Simulation summary

CsRb2VF7 (space group P4/mbm) by PBE+U -> max. atomic spin moment m_s 0.980 μ_B
NaMnAsO4 (space group Pnma) by DFT (r2SCAN) (remark: not the ground state) -> total magnetic moment per atom 0.7 Bohr magnetons per atom
BaSrHf2O6 (space group P4/mmm) by DFT (PBEsol) (remark: doubtful: it includes the strain energy of another functional's geometry) -> enthalpy of formation -3.4 eV atom⁻¹
MoNb2N3 (space group Immm) by MACE-MPA-0 (machine-learned potential) -> enthalpy of formation -0.7 eV atom⁻¹